Computed values

r2SCAN+U predicts that Mn(VO)₂(PO₄)₂ (P2₁/c) has a quadrupole coupling size (V) of 8.71 MHz, a highest NQR line (V) of 1.85 MHz, a field gradient Vzz (P) of -1.36 ×10²¹ V/m² and a field gradient's asymmetry (P) of 0.82.

r2SCAN meta-GGA predicts that MnPt₄Cu₄ (I4/mmm) has a quadrupole coupling size (Cu) of 10.4 MHz and a highest NQR line (Cu) of 5.40 MHz.

r2SCAN meta-GGA gives Ba₂Pd₂Ge (Fdd2) a quadrupole coupling size (Pd) of 228 MHz, a highest NQR line (Pd) of 63.8 MHz, a field gradient Vzz (Ge) of -3.57 ×10²¹ V/m², a field gradient's asymmetry (Ge) of 0.01, a quadrupole coupling size (Ge) of 16.9 MHz and a highest NQR line (Ge) of 2.82 MHz.

r2SCAN meta-GGA predicts that Bi₃ZrNbO₉ (P2₁) has a quadrupole coupling size (Nb) of 54.4 MHz and a highest NQR line (Nb) of 8.98 MHz.

r2SCAN+rVV10 predicts that Ba₂SrSnN (P4/mmm) has a quadrupole coupling size (N) of 1.35 MHz and a highest NQR line (N) of 1.18 MHz.

r2SCAN meta-GGA predicts that Cu₂HfSi (Cmcm) has a quadrupole coupling size (Hf) of 621 MHz, a highest NQR line (Hf) of 125 MHz, a field gradient Vzz (Si) of 3.59 ×10²¹ V/m² and a field gradient's asymmetry (Si) of 0.58.

r2SCAN meta-GGA gives Sr₂MnPt₃As₄ (P4̄m2) a quadrupole coupling size (Mn) of 7.31 MHz and a highest NQR line (Mn) of 2.19 MHz.

r2SCAN+rVV10 gives CsTbS2 (R-3m) a quadrupole coupling size (S) of 0.332 MHz and a highest NQR line (S) of 0.166 MHz.